Computed values

| Crystal | Symmetry | Method | C11 [GPa] | C12 [GPa] | C13 [GPa] | C33 [GPa] | C44 [GPa] |
|---|---|---|---|---|---|---|---|
| tetragonal CClP | I4mm, tetragonal | rVV10 | 5.25 | 7.27 | 2.27 | 18.09 | -1.84 |